DFT results

| formula | symmetry | system | method | remark | result |
|---|---|---|---|---|---|
| Zr4PtGa | I422, no. 97 | tantalum on the zirconium site, 1-in-16 replacement | r²SCAN+SOC | - | density of states N(E) averaged over approximately EF ± 0.4 eV 0.972 states/eV per atom |
| Ba3Ta2O7 | I4/mmm | neutral Ta vacancy, 24-atom cell | DFT (LDA) | - | density of states N(E) averaged over approximately EF ± 0.4 eV 0.364 states/eV per atom |
| Ta5WMo6 | Immm | - | AM05+U | - | density of states N(E) averaged over approximately EF ± 0.4 eV 0.638 states/eV per atom |
| La2PtSe | P63/mmc | neutral Se vacancy, 32-atom cell | mTASK | - | density of states N(E) averaged over approximately EF ± 0.4 eV 0.593 states/eV per atom |
| Pd2P | Fm-3m, no. 225 | copper on the palladium site, 1-in-16 replacement | HISS | - | density of states N(E) averaged over approximately EF ± 0.4 eV 0.448 states/eV per atom |
| Y2ScAs2 | P4/mbm, no. 127 | - | HLE17 | - | density of states N(E) averaged over approximately EF ± 0.4 eV 0.841 states/eV per atom |
| RhPd3Te6 | R3, no. 146 | - | WC | - | density of states N(E) averaged over approximately EF ± 0.4 eV 0.547 states/eV per atom |
| Sr3HfV2O9 | P-3m1, no. 164 | neutral strontium-site vacancy (site 1 of 2), supercell of 30 atoms | DFT-PBEsol | - | density of states N(E) averaged over approximately EF ± 0.4 eV 0.239 states/eV per atom; spin polarisation in the vicinity of the Fermi level 32.52 %; total spin magnetic moment of the cell 1.623 Bohr magnetons; largest single-site spin moment (m_max) 0.393 Bohr magnetons |
| Y4PtAl3 | Pmm2, no. 25 | copper on the platinum site, 1-in-4 replacement | DFT-PBEsol | - | density of states N(E) averaged over approximately EF ± 0.4 eV 0.876 states/eV per atom |
| ZrWMo2S8 | P-6m2 | Se substituting for S (site 1 of 4), 1 in 24 | r²SCAN+SOC | doubtful: the cells may differ in a second way, such as a distortion that only some of them made, so their differences needn't come from the stated change | density of states N(E) averaged over approximately EF ± 0.4 eV 0.124 states/eV per atom |
| CaInB2O6 | R-3, no. 148 | gallium on the indium site, 1-in-4 replacement | r²SCAN+SOC | - | density of states N(E) averaged over approximately EF ± 0.4 eV 0.463 states/eV per atom |
| Ag3CuIn3 | P63/mmc, no. 194 | - | DFT-PBEsol | doubtful | density of states N(E) averaged over approximately EF ± 0.4 eV 0.325 states/eV per atom |
| TaNb4Cu4Si4 | I4/m | Zn substituting for Cu, 1 in 8 | DFT-PBEsol | - | density of states N(E) averaged over approximately EF ± 0.4 eV 0.321 states/eV per atom |
| W5MoIr5Cu | Pm, no. 6 | neutral iridium-on-tungsten antisite (site 3 of 5), supercell of 24 atoms | optB86b-vdW | - | density of states N(E) averaged over approximately EF ± 0.4 eV 0.626 states/eV per atom |
| Cr3Al | Pm-3n, no. 223 | lead on the aluminum site, 1-in-8 replacement | r²SCAN+rVV10 | - | density of states N(E) averaged over approximately EF ± 0.4 eV 0.687 states/eV per atom |
| SrPd3CuB | P6/mmm, no. 191 | - | BEEF-vdW | - | density of states N(E) averaged over approximately EF ± 0.4 eV 0.299 states/eV per atom |
| RuPtNi2Al4 | P4/mmm, no. 123 | gold on the nickel site (site 1 of 2), 1-in-8 replacement | DFT (LDA) | - | density of states N(E) averaged over approximately EF ± 0.4 eV 0.393 states/eV per atom |
| ZrTaIr6 | P4/mmm, no. 123 | neutral iridium-site vacancy (site 1 of 2), supercell of 32 atoms | DFT-PBEsol | - | density of states N(E) averaged over approximately EF ± 0.4 eV 0.644 states/eV per atom |
| yuanjiangite (AuSn) | - | - | DFT-PBEsol | - | density of states N(E) averaged over approximately EF ± 0.4 eV 0.337 states/eV per atom |
| ScHf2Rh4Zn | R-3m, no. 166 | - | DFT-HSE06 | - | density of states N(E) averaged over approximately EF ± 0.4 eV 0.418 states/eV per atom |
| Fe2AlGe | Fm-3m, no. 225 | - | r²SCAN+rVV10 | - | density of states N(E) averaged over approximately EF ± 0.4 eV 0.761 states/eV per atom; spin polarisation in the vicinity of the Fermi level -26.44 %; largest single-site spin moment (m_max) 0.160 Bohr magnetons |
| Ta4V4Pd | Cm | - | vdW-DF2 | - | density of states N(E) averaged over approximately EF ± 0.4 eV 1.058 states/eV per atom |
| Sc8Pt6SnGe | Fmm2, no. 42 | - | DFT-PBEsol | - | density of states N(E) averaged over approximately EF ± 0.4 eV 0.673 states/eV per atom; ΔE_mix vs. Pmm2 Sc4Pt3Ge and Pmm2 Sc4Pt3Sn 4.538 meV/atom |
| GeSi6C | Amm2, no. 38 | antimony on the germanium site, 1-in-4 replacement | DFT (LDA) | - | density of states N(E) averaged over approximately EF ± 0.4 eV 0.132 states/eV per atom |